Simulation summary

Within DFT (r2SCAN), a cadmium dopant on an aluminum site in Al7BN8 in No. 8 (ordered-alloy cell, site 4b, N coordination number 4, mean interatomic distance to these N atoms 1.90 Å) (remark: this charge state isn't settled) is found to have a Bader charge of the Cd atom in charge state +3 of 1.03 e, a Bader charge of the Cd atom in charge state +2 of 1.02 e, a Bader charge of the Cd atom in charge state 0 of 1.00 e and a Bader charge of the Cd atom in charge state -1 of 0.94 e.
A cadmium dopant on a titanium site in tetragonal PbTiO3 in No. 99 was studied in DFT (r2SCAN), where its Bader charge of the Cd atom in charge state 0 equals 1.31 e and its Bader charge of the Cd atom in charge state -2 equals 1.29 e.